{"compound": "CaAu4P2", "space_group": "R-3m", "method": "DFT (PBEsol)", "formation energy per atom [eV per atom]": -0.28}
{"compound": "Hf4Co2Cu", "space_group": "R-3m", "method": "MACE-MPA-0 (machine-learned potential)", "formation energy per atom [eV per atom]": -0.20}
{"compound": "CaAgBi", "space_group": "P63mc", "method": "DFT (r2SCAN)", "formation energy per atom [eV per atom]": -0.65}
{"compound": "Ag2CuIn4", "space_group": "C2/m", "method": "DFT (LDA)", "remark": "doubtful: it includes the strain energy of another functional's geometry", "formation energy per atom [eV per atom]": 0.01}
{"compound": "ZnGa2SnN4", "space_group": "Pm", "method": "DFT (LDA)", "formation energy per atom [eV per atom]": -0.49}
{"compound": "GeSi5", "space_group": "P3m1", "method": "DFT (r2SCAN)", "formation energy per atom [eV per atom]": 0.02}
{"compound": "SrIrRhO6", "space_group": "P-31m", "method": "MACE-MPA-0 (machine-learned potential)", "formation energy per atom [eV per atom]": -1.39}
{"compound": "Sn3SSeTe", "space_group": "Cm", "method": "MACE-MPA-0 (machine-learned potential)", "formation energy per atom [eV per atom]": -0.37}
{"compound": "MnFe2Si3", "space_group": "Cmmm", "method": "DFT (r2SCAN)", "formation energy per atom [eV per atom]": -0.18}
{"compound": "TaRh", "space_group": "Pmma", "method": "DFT (PBEsol)", "formation energy per atom [eV per atom]": -0.48}
{"compound": "V3HgN2", "space_group": "P63/mmc", "method": "DFT (r2SCAN)", "formation energy per atom [eV per atom]": -0.81}
{"compound": "PtAgCuAl5", "space_group": "P3m1", "method": "DFT (r2SCAN)", "formation energy per atom [eV per atom]": -0.34}
{"compound": "CsNaInBi", "space_group": "R3m", "method": "DFT (LDA)", "formation energy per atom [eV per atom]": -0.27}
{"compound": "NiSbSe4", "space_group": "C2/m", "method": "r²SCAN+rVV10", "remark": "doubtful: it includes the strain energy of another functional's geometry", "formation energy per atom [eV per atom]": -0.18}
{"compound": "CoCu", "space_group": "Pm-3m", "method": "DFT (PBEsol)", "formation energy per atom [eV per atom]": 0.27}
{"compound": "Pt2ZnSi", "space_group": "P21/m", "method": "DFT (PBEsol)", "formation energy per atom [eV per atom]": -0.61}
{"compound": "Hf3Sc3CoSb2", "space_group": "P-62m", "method": "hybrid DFT (HSE06)", "formation energy per atom [eV per atom]": -0.56}
{"compound": "Ti2ZrSeTe5", "space_group": "P3m1", "method": "rev-vdW-DF2", "formation energy per atom [eV per atom]": -0.84}
{"compound": "Ru3CoPt2Ni2", "space_group": "Pmmm", "method": "TM", "remark": "doubtful: it includes the strain energy of another functional's geometry", "formation energy per atom [eV per atom]": 0.09}
{"compound": "Nb2AlN", "space_group": "P63/mmc", "method": "r²SCAN+rVV10", "formation energy per atom [eV per atom]": -0.86}
{"compound": "V3GaC2", "space_group": "P63/mmc", "method": "hybrid DFT (HSE06)", "remark": "doubtful: it includes the strain energy of another functional's geometry", "formation energy per atom [eV per atom]": -0.66}
{"compound": "Li2MgSiTe4", "space_group": "I-4", "method": "DFT (PBEsol)", "formation energy per atom [eV per atom]": -0.58}
{"compound": "Ni2Co3RuSi4", "space_group": "C2/m", "method": "WC", "remark": "doubtful: it includes the strain energy of another functional's geometry", "formation energy per atom [eV per atom]": -0.48}
{"compound": "Fe7Co5PtNi", "space_group": "P4mm", "method": "DFT (PBEsol)", "formation energy per atom [eV per atom]": -0.02}